Calculated properties

| compound | symmetry | case | method | remark | result |
|---|---|---|---|---|---|
| the reaction Mo(HBr)(NH)Br3* → Mo(NH)Br3* + HBr* on Mo/N-terminated β-Mo2N(001) | - | - | RPBE//rev-vdW-DF2 | this method puts whole depositions too far uphill; the program warned about an electronic state | reaction energy with each species adsorbed separately -0.04 eV |
| stibnite antimony trisulfide | #62 | Sn-for-S substitution, 4c Wyckoff site, 3 Sb neighbors, mean distance 2.75 Å | HSE06 hybrid DFT | a further charge may be stable | lowest value of q among the stable charge states -2 e |
| Mg3CdTe4 (magnesium cadmium telluride) | #215 | C-for-Cd substitution, alloy with ordered site occupancies | HSE06 hybrid DFT | - | free-to-bound emission linewidth at 300 K (electron capture in charge state +1) 0.32 eV |
| wurtzite AlN | P63mc | Ga on Al's site next to a vacancy of N, charge 0, spin 1/2, about C1 symmetry, nucleus: Al with 3 N at 1.87 to 1.90 Å, 3.13 Å from the atom with the most spin | PBEsol on HSE06 geometries | - | ²⁷Al quadrupolar coupling constant 11.5 MHz; site spin magnetisation (Voronoi-cell integration) 0.136 electrons |
| alpha-quartz SiO2 | P3221 | Al on Si's site next to a vacancy of O, net spin 0 μB at charge +1 and 1 μB at charge 0, in a metastable form at charge +1 | r2SCAN meta-GGA | it has rearranged away from the named sites; one charge is never the lowest (negative U); this method missed its lab check | (+1/0) CTL above the VBM 2.85 eV; (+1/0) CTL below the CBM 3.76 eV |
| monoclinic hafnium oxide | - | Be-for-Hf substitution, charge -1, spin 1/2, about C1 symmetry, nucleus: O with 3 Hf at 2.09 to 2.18 Å and 1 O at 2.19 Å, 2.19 Å from the atom with the most spin | r²SCAN on HSE06 geometries | this charge is never the stable one | e²qQ/h for ¹⁷O -5.35 MHz; site spin magnetisation (Voronoi-cell integration) 0.309 electrons |
| a-InGaZnO (In:Ga:Zn = 1:3:6) | - | O atom (bonded to 1 In and 3 Zn; 3.87 Å from the defect) at interstitial H (charge +1; as a hydroxyl; nearest metals Zn at 2.3 Å, Zn at 2.4 Å, Zn at 2.5 Å, Zn at 2.6 Å and In at 2.8 Å) | HSE06 on r²SCAN geometries | such values missed their lab check; a learned potential made the glass; includes a lasting rearrangement of the glass; the sign means little, as η is near 1 | ¹⁷O quadrupole coupling constant (C_Q) -1.94 MHz |
| MoO2Cl2(ads) → MoO2Cl(ads) + Cl(ads) on Si-terminated tetragonal MoSi2(112), N(CH3)2-precovered at 4.0 nm⁻² | - | lateral cell area: 1.24 nm² | harmonic transition-state theory on rev-vdW-DF2 | this method missed its lab check on clean surfaces' barriers; the saddle has no imaginary mode on a rigid slab; the surface itself rearranges; any barrier to entering the layer is left out; may be too fast, as any rise to the separated fragments isn't counted | log₁₀ of the reaction probability per gas-surface collision at 300 °C, without blocking by the layer 0.0 |